## monoclinic Tl₂Te₃(010) (C2/c, No. 15)
r2SCAN+rVV10 results
γ_surf: 0.34 J/m^2

## triclinic CsGeTaS₅(011) (P-1, No. 2)
r2SCAN+rVV10 results
γ_surf: 0.18 J/m^2

## tetragonal zircon BiVO4 (I41/amd), (101) surface
r²SCAN results
γ_surf: 0.46 J/m^2

## hexagonal Hf₂GeN(10-10) (P6₃/mmc, No. 194)
GGA-PBEsol results
γ_surf: 1.64 J/m^2

## hexagonal ZnLiSb(11-20) (P6₃mc, No. 186)
r2SCAN+rVV10 results
γ_surf: 0.67 J/m^2

## tetragonal Al₄Fe₈Tb(101) (I4/mmm, No. 139)
r²SCAN results
γ_surf: 1.94 J/m^2

## cubic antiperovskite PbCa₃O(110)
r2SCAN+rVV10 results
remark: may be polar
γ_surf: 1.47 J/m^2

## tetragonal Ni₅Si₂(101) (P4/mmm, No. 123), spin polarization neglected
r²SCAN results
γ_surf: 2.15 J/m^2